Simulation summary

Task: estimate the transition-state theory on rev-vdW-DF2//r2SCAN+rVV10 (no better than guessing on published processes) result for the initial uptake of (1-ethyl-1,4-cyclohexadiene)(ethylbenzene)ruthenium after the inhibitor bis(dimethylamino)dimethylsilane (100 Pa; a full layer wherever it stays) on bare Ru(0001) versus methylated amorphous SiO2 (a model of SiOCH), with 2.8 Si-CH3 and 1.4 OH per nm² (precursor pressure of 10 Pa) (remark: this method missed its lab check on sticking probabilities; first steps on ideal surfaces, not a film's selectivity; one patch of a glass that a learned potential made; the limits are for a further step that takes 1 s or no time; the slab may have a lower form; this approach missed its lab check on selectivity; uptake on Ru(0001) is rough; uptake on SiOCH may be too low).
Answer: lower limit of log10 of the uptake-rate ratio Ru(0001)/SiOCH at 250 °C -7.2, lower limit of log10 of the uptake-rate ratio Ru(0001)/SiOCH at 350 °C -5.7, upper bound of log_10(r_Ru(0001)/r_SiOCH), r = uptake rate, at 250 °C -4.4 and upper bound of log_10(r_Ru(0001)/r_SiOCH), r = uptake rate, at 350 °C -1.1